Compound; Space group; System; Method; Computed maximum gap around the Fermi energy [eV]; Computed highest occupied to lowest unoccupied eigenvalue gap [eV]; net spin magnetic moment per cell [μB]; Maximum site-projected spin moment [μB]
Gd2Ge2O7; P1; Ga substituting for Ge (site 4 of 4), 1 in 8; DFT-HSE06; 3.536; 1.878; 55; 6.854